Computed values

According to ωB97M-V//ωB97X-D3(BJ), the gas-phase dissociation GaMe2(AsH3)⁺ → GaMe(AsH3)⁺ + CH3 (remark: not checked against measurements) has a D(0 K) of 3.31 eV.

According to ωB97M-V//ωB97X-D3(BJ), the gas-phase dissociation SnEt2Cl2⁻ → SnEt2Cl + Cl⁻ (remark: not checked against measurements) has a D(0 K) of 1.62 eV.